Calculated properties

[AK13] cubic CsSrIrH6 [F-43m], with the lattice vectors of CsBaIrH6: mean clamped-ion dielectric constant = 2.808, orientationally averaged refractive index in the long-wavelength limit = 1.676, extraordinary minus ordinary refractive index = 0.000
[DFT (PBEsol)] cubic Si4GeC3 [P-43m]: near-Fermi-level density of states (DOS, window half-width ≈ 0.2 eV) = 0.144 states/eV per atom
[DFT-LDA] orthorhombic Cs2SeF2Br2Cl2 [Fmmm]: average volume per atom = 26.6 Å³/atom
[DFT (PBEsol)] tetragonal lithium gallate (LiGaO2) [I41/amd] (remark: without LO-TO splitting): highest optical phonon frequency at Γ = 574 cm-1
[HSE06 hybrid DFT] trigonal Ce2O2S [P-3m1], with the lattice vectors of Sm2O2S (remark: doubtful): calculated bandgap = 1.87 eV
[DFT (PBEsol)] tetragonal PbGaAlS4 [P4/nbm]: bulk modulus K = 43 GPa
[DFT (PBEsol)] orthorhombic Ti2VAl2 [Amm2]: bulk resistivity at room temperature = 46.9 uOhm cm
[HISS] tetragonal ZrNbAs [I4/mmm], +1.6% (001) biaxial strain, out-of-plane dimension fixed: lowest ω_opt(Γ) (< 0 if imaginary) = 113.3 cm-1
[DFT (PBEsol)] cubic RuPt3 [Pm-3m] (remark: doubtful): mixing enthalpy (reference states: Pt and Ru, both in space group Fm-3m) = 32.29 meV/atom
[HISS] ZrW2Mo2C5 [P3m1]: calculated bandgap = 0.00 eV
[PET-OMat-S (machine-learned potential)] monoclinic Sn2Bi2Te5 [Cm]: isotropic shear modulus μ (Hill approximation) = 14.38 GPa, Hill-averaged Young's modulus = 36.27 GPa, Poisson's ratio (Hill) = 0.262, longitudinal wave velocity of the polycrystalline aggregate = 2.608 km/s, polycrystalline shear wave velocity = 1.482 km/s, Debye temperature from elastic constants = 147.9 K
[TM] LaCuO2 [P63/mmc], -0.5% biaxial strain in the (0001) plane: strain energy = 0.812 meV/atom, average in-plane stress (tensile positive) = -0.792 GPa